DFT results

ZrNi5P (P4/mmm) by r²SCAN → ωp 2.59 eV, root-mean-square Fermi velocity 2.54 ×10⁵ m/s, resistivity–mean free path product (ρλ) 22.1 ×10⁻¹⁶ Ω m², lowest plasma frequency ωp 2.43 eV, ωp,max 2.66 eV, product of bulk resistivity and mean free path (ρ0λ) along the optimal axis 18.9 ×10⁻¹⁶ Ω m²
Hf2CoZn (P4/mmm) by r²SCAN → number of electrons in occupied 5d states per Hf atom 3.4, hafnium 5d band centre (filled states only, Fermi level at zero) -2.22 eV, number of electrons in occupied 3d states per Co atom 7.7, cobalt 3d band centre (filled states only, Fermi level at zero) -2.57 eV, number of electrons in occupied 3d states per Zn atom 9.9, zinc 3d band centre (filled states only, Fermi level at zero) -7.35 eV
Ti2CoPdCu2Al2 (P-4m2) by r²SCAN → distance between the nearest titanium and cobalt atoms 2.56 Å, distance between the nearest titanium and copper atoms 2.56 Å, distance between the nearest cobalt and aluminum atoms 2.58 Å, distance between the nearest copper and aluminum atoms 2.58 Å, distance between the nearest palladium and aluminum atoms 2.63 Å
Pb2FeO2BrCl (Cm) by r²SCAN+U+rVV10 shifted to the HSE06 gap → index of refraction at 589 nm almost perpendicular to the ab-plane 2.27, refractive index for 589 nm light polarised parallel to the b-axis 2.33, index of refraction at 589 nm along a principal axis tilted 4° from a 2.37
Y2Co3Ni (R-3m) by r²SCAN → average volume per atom 15.5 Å^3/atom
ordered GdOI0.5Cl0.5 (P4mm) by r²SCAN+rVV10 → ΔHf -3.21 eV/atom
Mn11Ge8 (Pnma) by r²SCAN → G 62.6 GPa, modulus of elasticity 149 GPa, Poisson's coefficient ν 0.19, theoretical density 7.35 g/cm³, bulk modulus (K) 80.2 GPa, AU 0.25; vs experimental value: density 7.38 g/cm³ (orthorhombic)
VSiF6 (R-3) by HSE06 → calculated bandgap 5.02 eV
Ba3AlP3 (P2_1/c) by r²SCAN+rVV10 → ΔHf -1.25 eV/atom
Pd4Cu2Au5 (C2/m) by r²SCAN → real relative permittivity (n² − k²) at 633 nm -7.4, imaginary part of the dielectric function at 633 nm 17
Mg2ScUO6 (R3) by r²SCAN+U → VB1–VB2 splitting in the spin channel of the VBM 1.24 eV, E_VBM − E_VBM(opposite spin) 1.20 eV
Mn2CrTi3(PO4)6 (R3) by r²SCAN+U → formation energy relative to the convex hull 0.0 meV/atom, theoretical density 3.27 g/cm³